Calculated properties

According to r2SCAN+rVV10, a bilayer of MoSSe (Se-Mo-S from the bottom) on MoSSe (S-Mo-Se from the bottom) in AbA AbA stacking (under a vertical pressure of 4 GPa, sites lettered from the bottom, anions in capitals) (remark: not checked against measurements) has a H − H(AbA BcB) of 186.69 meV per unit cell and a distance from the top atomic plane of the lower layer to the bottom atomic plane of the upper layer of 3.481 Å.

At the collision-limit rate theory on ωB97M-V//ωB97X-D3(BJ) level, the gas-phase formation of Sn(OOH)Cl and HCl from SnCl$_2$ and H$_2$O$_2$ by protonolysis (remark: this method missed its lab check on rates; no saddle was found, and the real rate may be far lower; a second search found a slower path, over a saddle) shows an upper limit to log10 of the reaction efficiency k/k$_{coll}$ at 100 °C (high-pressure limit) of -7.5, an upper limit to log10 of the reaction efficiency k/k$_{coll}$ at 200 °C (high-pressure limit) of -6.1, an upper limit to log10 of the reaction efficiency k/k$_{coll}$ at 300 °C (high-pressure limit) of -5.2 and an upper limit to log10 of the reaction efficiency k/k$_{coll}$ at 400 °C (high-pressure limit) of -4.5.

According to LAK on r2SCAN geometries, a Ga atom (bonded to 4 O; 2.91 Å from the defect) at interstitial H (charge -1; as a hydroxyl; nearest metals Ga at 2.4 Å, In at 2.6 Å, Ga at 2.6 Å, Ga at 2.9 Å and In at 3.2 Å) in a-In-Ga-O (cation ratio In:Ga = 1:5) (remark: such values missed their lab check; a learned potential made the glass; metals trap two of the electrons, and in HSE06 such forms are almost never as stable as charge +1; includes a lasting rearrangement of the glass) has a ⁷¹Ga NMR quadrupolar coupling parameter C_Q of 12.1 MHz.

According to DD-r2SCAN, a pair made of N substituting for O and Sn substituting for In in c-In$_2$O$_3$ (energetically preferred configuration in each charge state) (remark: not checked against measurements) has a lowest principal elastic dipole moment at charge 0 (positive sign: defect expands the lattice) of -0.8 eV, an intermediate eigenvalue of the elastic dipole tensor in charge state 0 (positive for lattice expansion) of -0.7 eV and a P$_1$ in the 0 charge state (elastic dipole principal values ordered P$_1$ ≥ P$_2$ ≥ P$_3$, positive for dilatation of the crystal) of 0.5 eV.

According to r2SCAN, a pair made of B substituting for Ga and B substituting for Ga in wurtzite GaN (charge +1, C1 symmetry, local vibrational mode: the 8th highest of 13 found about its light atoms, in a phonon gap) (remark: its lab check passed, but had no case like this; further local modes may be missing) has a wave number within the harmonic approximation of 450 cm⁻¹ and a harmonic frequency with both ¹¹B atoms of the defect replaced by ¹⁰B of 454 cm⁻¹.

According to rev-vdW-DF2, an ordered monolayer of the carboxylic acid C12H22O2 (R-COOH → RCOO* + ½ H2, R = undec-10-enyl) on pristine RuAl(110) (3.99 molecules/nm², 1 per cell) (remark: r2SCAN+rVV10's magnetism here may be an artefact) has a n(gauche) for the tail bonds of 0 per cell, an average number of bonds between adsorbate and surface, N$_b$ of 2 per molecule, a molecule–substrate bond length d(O–Al) of 1.92 Å and a molecule–substrate bond length d(O–Ru) of 2.13 Å.

According to binary-encounter-Bethe (BEB) theory on G0W0 levels//ωB97X-D3(BJ), gaseous Ag(C2H4) (name: (ethylene)silver) (remark: not checked against measurements) has a total electron-impact ionization cross section Q$_{ion}$(8 eV) of 0.607 Å², a total electron-impact ionization cross section Q$_{ion}$(10 eV) of 1.20 Å², a total electron-impact ionization cross section Q$_{ion}$(12 eV) of 1.83 Å², a total electron-impact ionization cross section Q$_{ion}$(15 eV) of 3.34 Å², a total electron-impact ionization cross section Q$_{ion}$(20 eV) of 5.78 Å² and a total electron-impact ionization cross section Q$_{ion}$(30 eV) of 9.09 Å².

At the RPBE//rev-vdW-DF2 level, Ir(cyclo[C(CH2CH2)CHCHCHCH]) adsorbed on Ir(100) (remark: the same calculation in rev-vdW-DF2 missed its lab check; an adsorbate's ring lies on the surface, and has nearly left its metal) shows a formation energy with Ir(s), CH$_4$(g) and H$_2$(g) as reference states of 7.42 eV.